[DFT-r2SCAN] tetragonal TiAl (titanium aluminide) [P4/mmm], interstitial O (O_i) diffusion, at the highest saddle for diffusion within the (001) plane, O next to 4 Al and 2 Ti (remark: run without spin, though r2SCAN would give the crystal moments): O Bader charge = -1.82 e, oxygen atomic volume V from Bader partitioning = 11.4 Å³